First-principles data

potassium silver fluoride (K3AgF4) (P6_3/mmc, No. 194)
functional: r²SCAN
remark: doubtful: the cell and its end members may not have kept one structure
ΔE_mix vs. P63/mmc AgF and P63/mmc KF: 28.85 meV atom⁻¹